1. a 6-atom Re cluster on bare wurtzite ZnO(10-10), unreacted with the surface: r2SCAN+rVV10 (remark: this method missed its lab check; a larger cell may hold a lower, longer shape; rests on an intact structure that is metastable against reacting with the surface) energy of the heaped or upright form less the flat-lying form -0.75 eV
2. m-HfO2, V_O-W_Hf pair, O site in a shell of 3 Hf, mean radius 2.08 Å, charge states 0 and -1 with net moments of 2 μB and 3 μB respectively, the 0 state being metastable: DD-r2SCAN (remark: such values missed their lab check) vertical emission energy if radiative (electron capture at charge 0) 0.78 eV, vertical photoionization energy (electron release from charge -1) 2.91 eV
3. beta-Ga2O3 in C2/m, C on O's site next to Sn on Ga's site, charge -1, on the O site with 4 Ga at 1.87 to 2.07 Å and the Ga site with 6 O at 1.94 to 2.07 Å, atom: Sn with 1 C at 2.06 Å and 5 O at 2.06 to 2.21 Å, part of the defect: r²SCAN Bader charge of Sn (ground state) 2.30 e
4. interstitial Mo in a-SiCN:H with 21 at.% H, charge state +1, averaged over cells: r2SCAN+rVV10 on r2SCAN geometries (remark: not checked against measurements; the glass is a bond-switching model; an electronic state is unsure; the guest binds to a flaw of the glass in some cells; charge or spin leaves the guest in some cells) barrier to migrate 10 Å from its lowest site 4.50 eV
5. (111) face of bare palladium, ordered monolayer of the amine C12H27N (R-NH2 → RNH2*, R = dodecyl), coverage 3.81 molecules nm⁻², 1 per surface cell: BEEF-vdW on rev-vdW-DF2 geometries (remark: this kind of calculation missed its lab check; r2SCAN+rVV10's magnetism here may be an artefact; such changes were mostly too negative) change in work function on coating -2.65 eV
6. β-Si3N4(0001) with a mixed termination of 6.0 OH nm⁻² and 6.0 NH nm⁻², etch step (*N)SiF3 + HF(g) + HF(g) → *NH + HF(g) + SiF4(g) (HF breaking the last Si-N back bond, with a second HF as the proton's relay; once the site has reacted with 2 HF), periodic slab with a lateral area of 1.50 nm²: HSE06-D3(BJ)//r2SCAN+rVV10 with a CCSD(T) cluster correction (remark: r2SCAN+rVV10 missed its lab check on barriers; the adsorbed state has already changed a bond; the surface is metastable, as it has a lower form) activation barrier (from the adsorbed state) 1.78 eV
7. GeSe (amorphous), reaction Ge-Ge + H2S → Ge-SH + H-Ge of one molecule with one Ge-Ge bond, at one 2.59 Å bond picked for a low transition state, with the attacked Ge bonded to 3 Se and 1 Ge, and the leaving Ge to 2 Se and 2 Ge at angles of 95°, 100° and 168° to the bond, at the transition state: r2SCAN+rVV10 (remark: a learned potential made the glass; other bonds change too; a higher saddle may lie on the way) Bader charge of the attacked Ge 0.70 e, Bader charge of the leaving Ge 0.66 e, Bader charge of the molecule's S -0.39 e, Bader charge of the transferred H -0.03 e
8. clean monoclinic WO3(001) surface, etch step *W + *OH + HCl(g) → *W-Cl + H2O(g) (HCl turning OH into H2O; once the site has reacted with 1 HCl), lateral cell area of 1.08 nm²: r2SCAN+rVV10 (remark: not checked against measurements; a better way to the gas may need less; no saddle was found; the barrier from the intact adsorbed state is unknown) overall barrier (largest rise from any state to a later one, desorption included) 2.30 eV
9. initially bare Rh(111), after adsorbing 4.0 Cl per nm², 0.75 nm² cell: r2SCAN+rVV10 (remark: r2SCAN+rVV10's magnetism here may be an artefact) mean Bader charge (added Cl bonded to 3 Rh, in an fcc hollow) -0.41 e, mean Cl-Rh bond length (added Cl bonded to 3 Rh, in an fcc hollow) 2.433 Å
10. W substituting for Al at the coincidence interface of Al-terminated θ-CuAl2(001) with Ti(0001), occupying the Al lattice site 1.2 Å from the boundary plane, 1.08 nm² of interface per impurity atom, 3:15 surface cell coincidence, in-plane misorientation 15°, Ti slab strained by 0.1% and -3.6%: r²SCAN (remark: not checked against measurements; an idealized interface, with no sites tried inside the Ti; the partner has distorted; the host has moments that may be an artifact; the interface was relaxed in a higher electronic state) segregation energy from a substitutional site in bulk CuAl2 (negative if bound) -0.79 eV
11. Mg substituting for one Si atom in the first atomic plane of the Si-terminated (021) surface of TiSi2 in the C49 structure, setting with a < c < b: r2SCAN+rVV10 on rescaled rev-vdW-DF2 geometries (remark: the same calculation in rev-vdW-DF2 missed its lab check on pure metals; the real surface would probably be partly covered by its own adatoms; metastable, as the impurity lies lower away from the site) substitution energy (Mg taken from solid Mg, Si returned to solid Si) 0.09 eV, segregation energy (from the like site 5.4 Å deep, negative if this site is favored) -1.17 eV
12. dissociation of adsorbed Si2Cl6 into 2 SiCl3* on Si-terminated NbSi2(10-12) precovered with 3.3 N(CH3)2 nm⁻², simulation cell of 1.53 nm² in the surface plane: optB88-vdW//rev-vdW-DF2 (remark: the same calculation in rev-vdW-DF2 missed its lab check on clean surfaces' barriers; an adsorbed state may be short-lived; the surface itself rearranges; the layer rearranges into a higher form than its reference, and a lower one may exist; the search may have missed a lower arrangement of the layer; a lower path, on which other bonds change too, may exist; only an estimate, as no saddle converged) activation barrier from the adsorbed reactant 1.97 eV
13. gas-phase ligand exchange Rh(C2H4)2(acac) + AlCl3 → Rh(C2H4)2Cl + Al(acac)Cl2, acac: acetylacetonate: ωB97M-V//ωB97X-D3(BJ) Eckart tunneling factor at the highest transition state (100 °C) 1, Eckart tunneling factor at the highest transition state (200 °C) 1, Eckart tunneling factor at the highest transition state (300 °C) 1, Eckart tunneling factor at the highest transition state (400 °C) 1
14. gaseous BF3(PMe3), name: trifluoro(trimethylphosphine)boron: binary-encounter-Bethe (BEB) theory on G0W0 levels//ωB97X-D3(BJ) (remark: this method missed its lab check) peak total electron-impact ionization cross section 17.0 Å²
15. rutile GeO2 in P4_2/mnm, Tc_Ge center, charge 0, spin 3/2, about D2h symmetry, nucleus: Ge with 6 O at 1.88 to 1.90 Å, 3.45 Å from the atom with the most spin, mean of 4 alike: HSE06 quadrupole coupling eQVzz/h of ⁷³Ge 15.8 MHz, field-gradient asymmetry η 0.41, net spin on the atom (in its Voronoi cell) 0.004 electrons, net s spin on the atom (in its PAW sphere) 0.002 electrons, net p spin on the atom (in its PAW sphere) 0.002 electrons, net d spin on the atom (in its PAW sphere) 0.001 electrons
16. iridium adatom on aluminum (110): RPBE (remark: the same calculation in r2SCAN+rVV10 missed its lab check on metal adatoms; the adatom is metastable, as it's lower once it enters or rearranges the surface) adsorption energy from the free atom (negative if bound) -7.681 eV
17. amorphous Y2Si2O7, reaction Y-O + NH3 → Y-NH2 + H-O of one molecule with one Y-O bond, at one 2.39 Å bond picked for a low transition state, with the attacked Y bonded to 8 O, and the leaving O to 1 Si and 2 Y at angles of 92° and 112° to the bond: transition-state theory on r2SCAN+rVV10 (remark: not checked against measurements; a learned potential made the glass; other bonds change too; may be several orders of magnitude too high; the search is unsure in glasses with a metal; no tunnelling or back reaction) log10 of the rate constant in s⁻¹ (once the molecule is beside the bond, 25 °C) 6.4, log10 of the rate per bond in s⁻¹ (in equilibrium with the gas at 1 bar, 25 °C) 2.6
18. a-In-Ga-O (cation ratio In:Ga = 1:1), Ga atom (bonded to 4 O; 2.47 Å from the defect) at interstitial H (charge -1; as a hydroxyl; nearest metals Ga at 2.5 Å, In at 2.5 Å, In at 2.7 Å, In at 2.7 Å and In at 2.8 Å): HSE06 on r2SCAN geometries (remark: such values missed their lab check; a learned potential made the glass; it may ionize in a larger cell; metals trap two of the electrons, and in HSE06 such forms are almost never as stable as charge +1; includes a lasting rearrangement of the glass) quadrupole coupling C_Q of ⁷¹Ga -15.9 MHz
19. amorphous silicon nitride with excess silicon and 13 at.% incorporated H (SiN:H, simulated as Si52N56H16), reaction Si-N + HCl → Si-Cl + H-N of one molecule with one Si-N bond, lowest-lying among such bonds considered: r2SCAN+rVV10 (remark: this method missed its lab check on reaction energies; the glass is a bond-switching model) reaction energy (from the free gas and the empty glass, negative if favourable) -0.97 eV
20. formation of cyclo[CCHCHCHCHCH]* and OH* from C6H6* and O* on the (100) surface of iridium: RPBE//rev-vdW-DF2 activation barrier from the separately adsorbed reactants 1.18 eV
21. amorphous In-Ga-Zn oxide (In:Ga:Zn = 3:1:1), O atom (bonded to 3 In and 1 Ga; 3.48 Å from the defect) at an O vacancy (charge 0; the missing O was bonded to 4 In; nearest metals In at 1.8 Å, In at 2.1 Å, In at 2.4 Å, In at 2.6 Å and In at 3.8 Å): r²SCAN (remark: not checked against measurements; a learned potential made the glass; with the core hole its sign may differ) initial-state O 1s binding-energy shift (relative to its element's mean in the defect-free film) 0.59 eV, initial-state O 1s binding-energy shift (relative to the same atom without the defect) 0.04 eV
22. CH3CH(CH3)N* → CH3C(CH3)N* + H* on the Al-terminated Ni2Al3(10-11) surface: rev-vdW-DF2 (remark: not checked against measurements) reaction energy (each species adsorbed separately) 0.11 eV
23. aqueous-phase In–O bond scission in the In2O3 cluster model In(OH)2(H2O)-OIn(OH)2(H2O) by HO2⁻ without O–O cleavage in the anion, 3 added explicit waters, c(etchant) = 1 mol/L, via initial addition of the new group to the metal: r2SCAN-D4/SMD//B3LYP-D4 (remark: this method missed its lab check; the metal has fewer neighbors than in many solids, so may react far more easily than its film; the metal may hold too few waters; ωB97M-V's barriers on metals are below measured ones; forms with a further bridge, which can be much lower, were left out) Gibbs energy barrier at 25 °C (largest rise from the reactants or any minimum reached first) 32.9 kJ/mol, log10 of the Eyring rate per bond in s⁻¹ (25 °C, 1 mol/L of etchant) 7.0
24. Si, Zn_Si-Zn_Si pair, most stable geometry for each charge state: HSE06 lowest principal value of the elastic dipole (positive if it expands the crystal) (charge -2, Fermi level at the valence band top) -4.5 eV, middle principal value of the elastic dipole (positive if it expands the crystal) (charge -2, Fermi level at the valence band top) 9.0 eV, highest principal value of the elastic dipole (positive if it expands the crystal) (charge -2, Fermi level at the valence band top) 9.0 eV